First-principles data

At the r2SCAN+rVV10 level, one He atom in amorphous Al$_2$SiO$_5$ network (guest in the most stable position of one cell, its centre 2.63 Å from the nearest atom of the empty glass, nearest guest–host pair He–O at 2.65 Å) (remark: not checked against measurements; a learned potential made the glass) shows an E$_{sol}$ (vs. free gas, < 0 if bound) of -0.01 eV and a zero-point energy (ZPE) contribution to the energy of solution of 0.03 eV.